Relaxed structures from a DFT study of Mg on Al's site next to N on O's site in Al2O3 (R-3c)

They can include metastable forms, forms that only their symmetry keeps from distorting, and reference structures, such as a clean host or a free molecule. Many lattices were held, and may come from another functional. Learned potentials proposed many of the starting structures, and made any amorphous part.

A supercell with the defect (31 Al, 1 Mg, 1 N and 47 O atoms, charge +3, net moment 1 μB), relaxed in r2SCAN:
80
Lattice="4.7596 8.2438 0 9.5191 0 0 4.7596 -2.7479 -8.6642" pbc="T T T"
Al 9.694 0.019 -8.531
Al 14.233 0.103 -8.487
Al 11.902 4.116 -8.399
Al 16.647 4.18 -8.376
O 12.662 5.602 -7.744
O 10.451 -1.357 -7.609
O 12.639 -0.102 -7.602
O 10.216 1.469 -7.569
O 15.006 1.506 -7.556
O 12.814 2.74 -7.576
O 8.085 2.812 -7.609
O 10.247 4.009 -7.579
O 15.005 4.02 -7.565
O 17.435 5.635 -7.578
O 5.714 -1.262 -7.507
O 7.566 -0.095 -7.499
Al 7.128 1.617 -6.782
Al 14.174 5.55 -6.774
N 6.619 -0.635 -6.689
Al 11.899 1.355 -6.74
Al 9.527 5.43 -6.654
Al 11.885 -1.399 -6.269
Al 9.529 2.734 -6.26
Al 14.223 2.777 -6.253
O 4.043 -1.481 -5.42
O 8.936 -1.488 -5.417
O 11.201 0.104 -5.414
O 8.472 1.316 -5.446
O 13.358 1.361 -5.406
O 6.369 2.548 -5.381
O 11.145 2.583 -5.405
O 8.737 4.173 -5.409
O 13.52 4.242 -5.417
O 10.871 5.328 -5.375
O 15.764 5.466 -5.432
Mg 7.152 -1.447 -4.817
Al 9.561 -0.01 -4.614
Al 7.118 4.145 -4.573
Al 11.886 4.052 -4.581
Al 4.497 -0.021 -4.453
Al 11.834 1.39 -4.083
Al 9.499 5.404 -4.068
Al 14.333 5.503 -4.126
Al 7.181 1.508 -3.968
O 7.918 -0.066 -3.408
O 10.316 6.995 -3.393
O 5.485 1.224 -3.304
O 10.178 1.246 -3.272
O 5.686 4.118 -3.264
O 7.862 5.395 -3.251
O 12.603 5.454 -3.308
O 3.246 0.034 -3.18
O 7.898 2.913 -3.217
O 12.614 2.864 -3.249
O 10.451 4.094 -3.2
O 14.998 6.995 -3.227
Al 4.755 2.767 -2.462
Al 9.54 2.743 -2.391
Al 7.123 6.85 -2.383
Al 11.901 6.86 -2.271
Al 4.768 0.024 -1.869
Al 9.558 -0.014 -1.926
Al 11.885 4.108 -1.911
Al 7.163 4.154 -1.921
O 1.635 -0.127 -1.084
O 6.417 -0.101 -1.082
O 4.075 1.543 -1.094
O 8.815 1.476 -1.092
O 6.269 2.74 -1.134
O 10.993 2.711 -1.059
O 4.028 4.007 -1.056
O 8.814 4.037 -1.082
O 6.416 5.606 -1.072
O 11.179 5.613 -1.071
O 8.627 6.858 -1.145
O 13.353 6.903 -1.094
Al 2.448 1.282 -0.331
Al 4.764 5.53 -0.255
Al 7.188 1.376 -0.234
Al 9.519 5.544 -0.236

A supercell with the defect (31 Al, 1 Mg, 1 N and 47 O atoms, charge +3, net moment 1 μB), relaxed in HSE06:
80
Lattice="4.7596 8.2438 0 9.5191 0 0 4.7596 -2.7479 -8.6642" pbc="T T T"
Al 9.707 0.022 -8.537
Al 14.234 0.106 -8.487
Al 11.903 4.115 -8.396
Al 16.648 4.181 -8.377
O 12.663 5.602 -7.748
O 10.453 -1.356 -7.611
O 12.64 -0.103 -7.603
O 10.217 1.468 -7.569
O 15.005 1.51 -7.558
O 12.814 2.74 -7.575
O 8.086 2.813 -7.611
O 10.246 4.008 -7.578
O 15.006 4.021 -7.566
O 17.435 5.634 -7.578
O 5.713 -1.26 -7.496
O 7.538 -0.101 -7.477
Al 7.126 1.625 -6.783
Al 14.174 5.551 -6.776
N 6.6 -0.638 -6.69
Al 11.9 1.354 -6.741
Al 9.523 5.425 -6.65
Al 11.885 -1.401 -6.267
Al 9.53 2.732 -6.258
Al 14.221 2.777 -6.252
O 4.039 -1.484 -5.418
O 8.939 -1.49 -5.416
O 11.202 0.103 -5.414
O 8.472 1.319 -5.446
O 13.358 1.359 -5.405
O 6.368 2.546 -5.38
O 11.146 2.58 -5.404
O 8.736 4.17 -5.408
O 13.52 4.242 -5.418
O 10.867 5.322 -5.373
O 15.764 5.465 -5.432
Mg 7.151 -1.45 -4.825
Al 9.56 -0.01 -4.616
Al 11.887 4.05 -4.581
Al 7.118 4.145 -4.574
Al 4.494 -0.025 -4.453
Al 11.834 1.389 -4.082
Al 9.5 5.402 -4.064
Al 14.334 5.504 -4.126
Al 7.182 1.508 -3.965
O 7.917 -0.066 -3.412
O 10.315 6.994 -3.395
O 5.485 1.222 -3.304
O 10.179 1.244 -3.272
O 5.687 4.118 -3.265
O 12.605 5.452 -3.307
O 3.247 0.035 -3.179
O 7.899 2.913 -3.217
O 12.614 2.863 -3.248
O 10.453 4.091 -3.198
O 7.864 5.394 -3.25
O 14.999 6.995 -3.227
Al 4.756 2.766 -2.467
Al 9.541 2.741 -2.391
Al 7.125 6.85 -2.383
Al 11.902 6.859 -2.274
Al 4.77 0.024 -1.867
Al 9.56 -0.015 -1.925
Al 11.886 4.107 -1.908
Al 7.166 4.154 -1.921
O 1.636 -0.127 -1.084
O 6.42 -0.101 -1.083
O 4.079 1.546 -1.092
O 8.817 1.476 -1.093
O 6.274 2.74 -1.137
O 10.994 2.709 -1.057
O 4.031 4.007 -1.056
O 8.816 4.037 -1.082
O 6.418 5.606 -1.072
O 11.181 5.614 -1.072
O 8.629 6.858 -1.146
O 13.355 6.904 -1.096
Al 2.452 1.28 -0.335
Al 4.765 5.532 -0.257
Al 7.193 1.374 -0.235
Al 9.521 5.545 -0.237

A supercell with the defect (31 Al, 1 Mg, 1 N and 47 O atoms, charge +3, net moment 1 μB), relaxed in PBEsol:
80
Lattice="4.7596 8.2438 0 9.5191 0 0 4.7596 -2.7479 -8.6642" pbc="T T T"
Al 9.683 0.017 -8.523
Al 14.232 0.101 -8.487
Al 11.902 4.117 -8.399
Al 16.648 4.179 -8.372
O 12.658 5.609 -7.743
O 10.453 -1.359 -7.61
O 12.639 -0.104 -7.6
O 10.212 1.47 -7.565
O 15.003 1.506 -7.557
O 12.814 2.74 -7.577
O 8.086 2.81 -7.605
O 10.246 4.008 -7.58
O 15.003 4.019 -7.562
O 17.437 5.638 -7.579
O 5.72 -1.257 -7.501
O 7.576 -0.101 -7.506
Al 7.123 1.609 -6.779
Al 14.174 5.55 -6.776
N 6.624 -0.627 -6.692
Al 11.898 1.357 -6.742
Al 9.529 5.432 -6.659
Al 11.887 -1.399 -6.267
Al 9.526 2.734 -6.256
Al 14.223 2.78 -6.251
O 4.047 -1.482 -5.42
O 8.937 -1.483 -5.425
O 11.207 0.105 -5.413
O 8.468 1.312 -5.442
O 13.358 1.367 -5.406
O 6.366 2.548 -5.376
O 11.145 2.582 -5.404
O 8.737 4.175 -5.409
O 13.52 4.248 -5.416
O 10.873 5.33 -5.383
O 15.759 5.465 -5.438
Mg 7.149 -1.436 -4.829
Al 9.564 -0.009 -4.616
Al 7.116 4.143 -4.576
Al 11.885 4.055 -4.582
Al 4.507 -0.016 -4.462
Al 11.838 1.391 -4.079
Al 9.497 5.408 -4.068
Al 14.33 5.504 -4.124
Al 7.182 1.505 -3.965
O 7.926 -0.067 -3.399
O 10.317 6.997 -3.389
O 5.487 1.221 -3.304
O 10.177 1.247 -3.273
O 5.687 4.12 -3.263
O 7.859 5.397 -3.254
O 12.604 5.452 -3.305
O 3.251 0.036 -3.178
O 7.899 2.919 -3.219
O 12.615 2.866 -3.246
O 10.455 4.098 -3.203
O 14.996 6.996 -3.23
Al 4.758 2.766 -2.462
Al 9.541 2.746 -2.394
Al 7.121 6.852 -2.387
Al 11.899 6.857 -2.271
Al 4.768 0.02 -1.871
Al 9.548 -0.014 -1.928
Al 11.888 4.11 -1.908
Al 7.161 4.155 -1.92
O 1.63 -0.13 -1.086
O 6.417 -0.102 -1.08
O 4.077 1.544 -1.097
O 8.815 1.479 -1.092
O 6.266 2.74 -1.136
O 10.992 2.711 -1.059
O 4.027 4.006 -1.054
O 8.815 4.038 -1.086
O 6.416 5.607 -1.071
O 11.179 5.612 -1.066
O 8.622 6.856 -1.146
O 13.351 6.902 -1.089
Al 2.447 1.282 -0.341
Al 4.765 5.529 -0.255
Al 7.184 1.377 -0.237
Al 9.518 5.543 -0.236

A supercell with the defect (31 Al, 1 Mg, 1 N and 47 O atoms, charge +3, net moment 1 μB), relaxed in RPBE:
80
Lattice="4.7596 8.2438 0 9.5191 0 0 4.7596 -2.7479 -8.6642" pbc="T T T"
Al 9.681 0.016 -8.523
Al 14.231 0.102 -8.488
Al 11.902 4.117 -8.398
Al 16.648 4.18 -8.371
O 12.655 5.605 -7.736
O 10.448 -1.359 -7.61
O 12.64 -0.1 -7.601
O 10.212 1.464 -7.563
O 15.004 1.504 -7.558
O 12.809 2.74 -7.577
O 8.082 2.809 -7.605
O 10.247 4.01 -7.581
O 15.005 4.024 -7.562
O 17.441 5.635 -7.579
O 5.715 -1.257 -7.502
O 7.588 -0.097 -7.502
Al 7.122 1.61 -6.778
Al 14.173 5.55 -6.776
N 6.618 -0.613 -6.683
Al 11.898 1.356 -6.743
Al 9.531 5.432 -6.661
Al 11.889 -1.399 -6.267
Al 9.525 2.732 -6.256
Al 14.223 2.78 -6.251
O 4.049 -1.477 -5.422
O 8.933 -1.479 -5.43
O 11.207 0.101 -5.413
O 8.471 1.311 -5.443
O 13.365 1.365 -5.409
O 6.363 2.549 -5.376
O 11.143 2.584 -5.405
O 8.736 4.171 -5.409
O 13.518 4.244 -5.417
O 10.88 5.33 -5.39
O 15.764 5.465 -5.438
Mg 7.147 -1.431 -4.824
Al 9.566 -0.008 -4.618
Al 7.116 4.143 -4.576
Al 11.887 4.054 -4.583
Al 4.509 -0.015 -4.461
Al 11.839 1.391 -4.08
Al 9.498 5.408 -4.07
Al 14.33 5.504 -4.126
Al 7.183 1.505 -3.966
O 7.923 -0.064 -3.396
O 10.318 6.994 -3.389
O 5.489 1.223 -3.306
O 10.179 1.251 -3.275
O 5.683 4.12 -3.263
O 7.862 5.402 -3.255
O 12.609 5.452 -3.301
O 3.248 0.036 -3.18
O 7.901 2.915 -3.22
O 12.617 2.861 -3.248
O 10.452 4.098 -3.204
O 14.998 6.992 -3.231
Al 4.758 2.766 -2.462
Al 9.542 2.745 -2.394
Al 7.121 6.852 -2.387
Al 11.9 6.856 -2.268
Al 4.767 0.02 -1.871
Al 9.547 -0.014 -1.93
Al 11.888 4.109 -1.909
Al 7.161 4.155 -1.92
O 1.626 -0.126 -1.084
O 6.415 -0.099 -1.08
O 4.073 1.54 -1.095
O 8.812 1.475 -1.093
O 6.268 2.739 -1.136
O 10.997 2.711 -1.058
O 4.024 4.009 -1.053
O 8.812 4.041 -1.086
O 6.414 5.602 -1.072
O 11.176 5.608 -1.067
O 8.626 6.857 -1.145
O 13.355 6.901 -1.09
Al 2.446 1.281 -0.334
Al 4.764 5.529 -0.256
Al 7.184 1.378 -0.238
Al 9.517 5.544 -0.236
